According to PET-MAD-S 1.6 (machine-learned potential), a neutral vacant cadmium site in CdHg<sub>3</sub>Se<sub>2</sub>Te<sub>2</sub> (R3m) (supercell size: 32 atoms, reference: pure elements) has a formation energy E<sub>f</sub> of 2.6 eV.

At the MACE-MPA-0 (machine-learned potential) level, a neutral In vacancy in In2Al3Sb5 (I-4m2) (30-atom cell, from the pure elements) shows a formation energy E<sub>f</sub> of 1.5 eV.

According to PET-OMat-S (machine-learned potential), a neutral vacant zinc site (next to 2 Ag and 10 Zn) in AgZn<sub>5</sub> (P-62m) (Zn-rich environment, 36 atoms per supercell) has a formation energy E<sub>f</sub> of 0.3 eV.

According to DFT (r2SCAN), a neutral sulfur-on-silver antisite defect in CsMgAgS<sub>2</sub> (Cmme) (supercell size: 30 atoms, reference: pure elements) has a formation energy E<sub>f</sub> of 1.4 eV.

At the DFT (r2SCAN) level, a neutral O interstitial in TaAu2Cu (P4/mmm) (32-atom cell, from the pure elements) shows a formation energy E<sub>f</sub> of -2.0 eV.

According to AM05, a neutral germanium-on-selenium antisite defect (site 1 of 4) in KLaGeSe<sub>4</sub> (P2<sub>1</sub>) (supercell size: 28 atoms, reference: pure elements) (remark: doubtful: it includes the strain energy of another functional's geometry) has a formation energy E<sub>f</sub> of 3.1 eV.

According to PET-OMat-S (machine-learned potential), a neutral calcium-on-palladium antisite defect (site 3 of 3) in Ca<sub>6</sub>Pd<sub>5</sub>Ag (Cmmm) (supercell size: 36 atoms, reference: pure elements) has a formation energy E<sub>f</sub> of 1.7 eV.

According to SCAN, a neutral magnesium self-interstitial in MgMnCr<sub>4</sub>Se<sub>8</sub> (F-43m) (supercell size: 28 atoms, reference: pure elements) (remark: doubtful: it includes the strain energy of another functional's geometry) has a formation energy E<sub>f</sub> of 0.5 eV.

At the PET-OMat-S (machine-learned potential) level, a neutral gold-on-scandium antisite defect (site 3 of 3) in Sc<sub>5</sub>Co<sub>2</sub>Au (Fmmm) (supercell size: 32 atoms, reference: pure elements) shows a formation energy E<sub>f</sub> of -0.2 eV.

At the PET-OMat-S (machine-learned potential) level, a neutral vacant carbon site (site 2 of 3) in Zr<sub>7</sub>C<sub>3</sub>N<sub>4</sub> (Cm) (supercell size: 42 atoms, reference: pure elements) shows a formation energy E<sub>f</sub> of 1.6 eV.

At the DFT (PBEsol) level, a neutral vacant tantalum site in TaW<sub>2</sub>Mo (Imm2) (supercell size: 36 atoms, reference: pure elements) shows a formation energy E<sub>f</sub> of 4.8 eV.

At the hybrid DFT (HSE06) level, a neutral sulfur-on-selenium antisite defect in Pb<sub>4</sub>S<sub>2</sub>SeTe (Pm) (supercell size: 32 atoms, reference: pure elements) (remark: doubtful: it includes the strain energy of another functional's geometry) shows a formation energy E<sub>f</sub> of 0.2 eV.

At the TM level, a neutral O vacancy (next to 1 Bi and 1 Sc) in ScBiO3 (P-1) (30-atom cell, from the pure elements) (remark: doubtful: it includes the strain energy of another functional's geometry) shows a formation energy E<sub>f</sub> of 3.6 eV.

According to DFT (r2SCAN), a neutral vacant platinum site (next to 4 Cu and 8 Pt) in Pt<sub>6</sub>CuIn (P4/mmm) (supercell size: 32 atoms, reference: pure elements) has a formation energy E<sub>f</sub> of 1.6 eV.

According to PET-MAD-S 1.6 (machine-learned potential), a neutral vacant tin site in MgTl<sub>2</sub>SnS<sub>4</sub> (I-42m) (supercell size: 32 atoms, reference: pure elements) (remark: doubtful: the cell's symmetry or starting geometry may have kept it from a lower structure) has a formation energy E<sub>f</sub> of 6.1 eV.

According to rev-vdW-DF2, a neutral germanium-on-hafnium antisite defect in HfGe<sub>2</sub> (Cmcm) (Hf-rich environment, 30 atoms per supercell) (remark: doubtful: it includes the strain energy of another functional's geometry) has a formation energy E<sub>f</sub> of 4.1 eV.